Calculated properties

ordered W0.5Mo0.5N in P3m1, trigonal by PET-MAD-S 1.6 (machine-learned potential) → formation enthalpy -0.21 eV per atom